Simulation summary

β-silicon nitride, carbon–carbon defect pair (C(N)–C(N)), charge -1, spin 1/2, on the N site with 3 Si at a mean 1.73 Å and the N site with 3 Si at a mean 1.73 Å, about C3h symmetry, nucleus: Si with 4 N at 1.73 Å, 3.88 Å from the atom with the most spin, mean of 3 alike by HSE06 (remark: this charge is never the stable one; the isotropic part lacks core polarization) -> smallest-magnitude principal value of the ²⁹Si hyperfine tensor 0.77 MHz, ²⁹Si principal hyperfine coupling constant (intermediate in magnitude) 1.00 MHz, largest-magnitude principal component of A(²⁹Si) 1.39 MHz
diamond cubic silicon, chromium at a substitutional site, charge -1, spin 3/2, about C3v symmetry, nucleus: Si with 4 Si at 2.36 Å, 3.84 Å from the atom with the most spin, mean of 6 alike by HSE06 (remark: the isotropic part lacks core polarization) -> smallest-magnitude principal value of the ²⁹Si hyperfine tensor -4.09 MHz, ²⁹Si principal hyperfine coupling constant (intermediate in magnitude) -4.19 MHz, largest-magnitude principal component of A(²⁹Si) -4.79 MHz
4H-SiC in P63mc, P on Si's site next to a vacancy of Si, 4H polytype, charge 0, spin 3/2, on the hexagonal site of Si and the quasi-cubic site of Si, about Cs symmetry, nucleus: Si with 4 C at 1.83 to 1.91 Å, 1.83 Å from the atom with the most spin by HSE06 (remark: the isotropic part lacks core polarization) -> smallest-magnitude principal value of the ²⁹Si hyperfine tensor 9.73 MHz, ²⁹Si principal hyperfine coupling constant (intermediate in magnitude) 10.1 MHz, largest-magnitude principal component of A(²⁹Si) 10.5 MHz
alpha-quartz silica, phosphorus–nitrogen defect pair (P(Si)–N(O)), charge -1, spin 1/2, about C1 symmetry, nucleus: Si with 4 O at 1.60 to 1.63 Å, 2.98 Å from the atom with the most spin by HSE06 (remark: this charge is never the stable one; the isotropic part lacks core polarization) -> smallest-magnitude principal value of the ²⁹Si hyperfine tensor 12.1 MHz, ²⁹Si principal hyperfine coupling constant (intermediate in magnitude) 12.6 MHz, largest-magnitude principal component of A(²⁹Si) 13.9 MHz
sinoite (disilicon dinitride oxide), aluminum at the silicon position, charge +1, spin 1, about C1 symmetry, nucleus: Si with 1 O at 1.60 Å and 3 N at 1.70 to 1.77 Å, 1.77 Å from the atom with the most spin by HSE06 (remark: the isotropic part lacks core polarization) -> smallest-magnitude principal value of the ²⁹Si hyperfine tensor 13.0 MHz, ²⁹Si principal hyperfine coupling constant (intermediate in magnitude) 13.3 MHz, largest-magnitude principal component of A(²⁹Si) 13.9 MHz
tetragonal hafnium silicate (HfSiO4) in No. 141, hafnium monovacancy, charge +2, spin 1, about C2 symmetry, nucleus: Si with 4 O at 1.57 to 1.72 Å, 3.37 Å from the atom with the most spin, mean of 2 alike by HSE06 (remark: the state is in doubt; the isotropic part lacks core polarization) -> smallest-magnitude principal value of the ²⁹Si hyperfine tensor -0.08 MHz, ²⁹Si principal hyperfine coupling constant (intermediate in magnitude) 0.52 MHz, largest-magnitude principal component of A(²⁹Si) 0.60 MHz
zincblende Si0.5Ge0.5, vacancy–boron defect pair (V(Si)–B(Si)), an ordered alloy, charge -1, spin 1, about Cs symmetry, nucleus: Si with 4 Ge at 2.40 to 2.43 Å, 5.74 Å from the atom with the most spin, mean of 2 alike by HSE06 (remark: the isotropic part lacks core polarization) -> smallest-magnitude principal value of the ²⁹Si hyperfine tensor -9.80 MHz, ²⁹Si principal hyperfine coupling constant (intermediate in magnitude) -10.7 MHz, largest-magnitude principal component of A(²⁹Si) -19.8 MHz